Calculated properties

amorphous InGaZnO4, O atom (neighbours Ga at 1.85 Å (which has 4 O), Zn at 2.10 Å (4 O), Zn at 2.14 Å (5 O), In at 2.22 Å (4 O); 2.32 Å from the defect) at an O vacancy (charge 0; the missing O was bonded to 2 In, 1 Ga and 1 Zn; nearest metals In at 2.0 Å, In at 2.1 Å, Ga at 2.4 Å, Zn at 2.4 Å and In at 3.2 Å), 1 eV broadening, energy scale calibrated to ZnO's measured peak by r2SCAN with a full core hole (remark: such values missed their lab check; a learned potential made the glass) -> O K-edge absorption onset at a cross section of 0.25 Mb 531.91 eV, O K-edge XAS intensity-weighted average energy (IWAE, 528–548 eV) 538.33 eV, 1st peak energy in O K-XANES (of 4 peaks) 534.8 eV, hν at the 2nd of 4 O K-edge absorption maxima 538.7 eV, O K-edge XAS peak energy E_peak (3rd of 4) 542.8 eV, oxygen K-edge absorption peak energy (4th of 4 peaks) 545.7 eV